DFT results

## PdNi2CoIn2 in Cmmm
DFT-r2SCAN results
density of states N(E) averaged over approximately E_F ± 0.2 eV: 0.686 states/eV per atom
DOS spin polarization near E_F: -43.03 %
largest atomic spin magnetic moment: 2.335 μB

## ordered ScTe₀.₇₅Se₀.₂₅ in Cmmm, +1.2% axial strain in the [100] direction
DFT-r2SCAN results
density of states N(E) averaged over approximately E_F ± 0.2 eV: 0.629 states/eV per atom
strain energy: 0.703 meV/atom
uniaxial stress σ (positive in tension): 0.796 GPa